DFT results

| Formula | Space group | Functional | Result |
|---|---|---|---|
| Ra3Ti2O7 | I4/mmm, No. 139 | DFT-HSE06 | calculated band gap 3.25 eV |
| NiRh2Ir9 | P4/mmm, No. 123 | DFT-r2SCAN | magnitude of the Ni spin magnetic moment with spin-orbit coupling 0.77 μ_B; total spin magnetization with SOC 1.91 μB per formula unit |
| SrAg2ZnF8 | P-1 | DFT-r2SCAN | electron DOS effective mass 9.3 m_0; effective DOS Nc (T = 300 K) 7.2e+20 per cm³; energy of the next same-spin conduction band above the lowest conduction band 0.01 eV; hole effective mass mp* 8.9 m_0; hole DOS mass mdh 10 m_0; Nv at 300 K 8.5e+20 per cm³ |
| LaIrAl | Pbcm, No. 57 | DFT-r2SCAN | unscreened Drude plasma energy 3.29 eV; minimum unscreened plasma energy over polarizations 1.70 eV; ħω of the lowest plasmon 13.84 eV; solar absorptivity of the opaque material 47 %; light transmittance τv of a 10 nm layer 21 %; width of the hyperbolic region 0.00 eV |
| NdYBr3 | C2/m | r²SCAN+rVV10 | electron mass parallel to the b-axis 0.97 m_0; c-axis electron effective mass 1.7 m_0; electron effective mass perpendicular to the bc plane 20 m_0 |
| C22H16Cd3N30S6 | P-1, No. 2 | r²SCAN+rVV10 | average electron effective mass 10.00 m_0 |
| PdTeIBr | P-1 | r²SCAN+rVV10 | 5p orbital population per I atom (occupied states) 5.2; iodine 5p band centre (filled states only, valence band top at zero) -2.71 eV; 4p orbital population per Br atom (occupied states) 5.3; bromine 4p band centre (filled states only, valence band top at zero) -2.49 eV |
| Y4ZnGa3 | Imm2, No. 44 | DFT-r2SCAN | EFG Vzz (Zn) 3.71 ×10²¹ V/m²; η of the EFG at Zn 0.48; magnitude of CQ(Zn) 10.9 MHz; highest NQR transition frequency for Zn 3.15 MHz |
| Na4O(CO3) | P1, No. 1 | DFT-r2SCAN | average Bader charge of Na 0.86 e; average Bader charge of C 2.31 e; average Bader charge of O -1.44 e |
| AuSbAs2 | C2/m, No. 12 | DFT-r2SCAN | 11 component of the elastic stiffness tensor in Voigt notation 181 GPa; 12 component of the elastic stiffness tensor in Voigt notation 36.0 GPa; 13 component of the elastic stiffness tensor in Voigt notation 48.3 GPa; 22 component of the elastic stiffness tensor in Voigt notation 125 GPa; 23 component of the elastic stiffness tensor in Voigt notation 61.2 GPa; 33 component of the elastic stiffness tensor in Voigt notation 83.9 GPa |
| Ca2Ag3Cl8 | C2/m, No. 12 | DFT-HSE06 | calculated band gap 0.65 eV |
| Ho5Tl3 | I4/mcm, No. 140 | DFT-r2SCAN | 5d orbital population per Ho atom (occupied states) 1.9; normalized first moment of the occupied Ho 5d projected density of states about EF -1.64 eV; 6s orbital population per Tl atom (occupied states) 1.3; normalized first moment of the occupied Tl 6s projected density of states about EF -7.05 eV; 6p orbital population per Tl atom (occupied states) 2.6; normalized first moment of the occupied Tl 6p projected density of states about EF -1.74 eV |
| BaLa4Mn5O15 | C2/m, No. 12 | r²SCAN+U | volume scaling exponent of the magnetic moment 0.33; incompressibility K 176 GPa |
| Sc2TaRu3 | P4/mmm, No. 123 | DFT-r2SCAN | interband ε2 at 3 eV 16; interband ε2 at 5 eV 15 |
| La4CuN2 | Cmcm, No. 63 | DFT-r2SCAN | resistivity × MFP, worst axis 35.1 ×10⁻¹⁶ Ω m²; degree of spin polarization of the current 5 % |
| CaSbTe2 | P4/mmm | r²SCAN+rVV10 | interband ε2 at 3 eV 3.4; interband ε2 at 5 eV 8.3 |